Within PBE+D3(BJ), PbSb2O6-type SrSb₂O₆ (-1.5% biaxial strain in the (0001) plane) is found to have a strain energy E_s of 5.395 meV/atom and a direction-averaged in-plane stress σ_ip (positive for tension) of -3.927 GPa.
Mn₅Si₃ (P6₃/mcm) (+2% uniaxial strain along [11-20], other dimensions held) was studied in PBEsol (remark: doubtful), where its strain energy E_s equals 5.783 meV/atom.
Within PBE, CsBa₂AsCl₂ (P6̄m2) (+2.25% uniaxial strain along [11-20], other dimensions held) is found to have a strain energy E_s of 2.028 meV/atom and a σ (uniaxial, tension positive) of 0.786 GPa.
MnB₂ (P6/mmm) (-1.2% biaxial strain in the (11-20) plane) was studied in r2SCAN (remark: not the ground state; doubtful), where its strain energy E_s equals 2.498 meV/atom and its direction-averaged in-plane stress σ_ip (positive for tension) equals -3.820 GPa.
Within PET-OMAD-S+D3(BJ) (machine-learned potential), GaAlO₃ (R32) (+3.6% uniaxial strain along [0001], other dimensions held) is found to have a strain energy E_s of 13.38 meV/atom and a σ (uniaxial, tension positive) of 13.03 GPa.
Pb3SnS4 (P4/mmm) (+0.8% biaxial strain in the (110) plane) was studied in LAK, where its strain energy E_s equals 1.424 meV/atom and its direction-averaged in-plane stress σ_ip (positive for tension) equals 1.016 GPa.
Zn₄AlVO₈ (P2/m) (+0.8% uniaxial strain along [001]) was studied in MACE-MPA-0 (machine-learned potential), where its strain energy E_s equals 0.373 meV/atom and its σ (uniaxial, tension positive) equals 1.406 GPa.
AlGaHfMoO₈ (Cm) (+2.4% biaxial strain in the (010) plane, other dimensions held) was studied in r2SCAN, where its strain energy E_s equals 16.02 meV/atom and its direction-averaged in-plane stress σ_ip (positive for tension) equals 8.373 GPa.
CsP₄F₁₃ (I4̄) (-1.5% uniaxial strain along [001]) was studied in PBE, where its strain energy E_s equals 0.241 meV/atom and its σ (uniaxial, tension positive) equals -0.105 GPa.
In₂GaAs₃ (Imm2) (+2% biaxial strain in the (001) plane) was studied in SevenNet-l3i5 (machine-learned potential), where its strain energy E_s equals 5.069 meV/atom and its direction-averaged in-plane stress σ_ip (positive for tension) equals 1.446 GPa.
NiAs-type MoN (-1% biaxial strain in the (0001) plane) was studied in PET-OMAD-S (machine-learned potential), where its strain energy E_s equals 3.637 meV/atom and its direction-averaged in-plane stress σ_ip (positive for tension) equals -6.073 GPa.
Within PBE, LaPd₃Se₄ (Pm3̄n) (+0.75% biaxial strain in the (110) plane) is found to have a strain energy E_s of 0.809 meV/atom and a direction-averaged in-plane stress σ_ip (positive for tension) of 0.782 GPa.
In₄AlSb₅ (Imm2) (+1.12% shear strain between [100] and [001]) was studied in PBEsol, where its strain energy E_s equals 0.343 meV/atom and its τ equals 0.301 GPa.
Within PET-OMat-S (machine-learned potential), AlGaAs₂ (P4̄m2) (+0.8% biaxial strain in the (001) plane) is found to have a strain energy E_s of 0.977 meV/atom and a direction-averaged in-plane stress σ_ip (positive for tension) of 0.820 GPa.
SnGeO4 (Cmmm) (+3% uniaxial strain along [001], other dimensions held) was studied in PBE, where its strain energy E_s equals 11.07 meV/atom and its σ (uniaxial, tension positive) equals 10.07 GPa.
Within PBE, a sheet of Ga2TeSe (-1% uniaxial strain along a shortest lattice vector) is found to have a strain energy E_s of 0.638 meV/atom and a 2D uniaxial stress σ (positive in tension) of -0.591 N/m.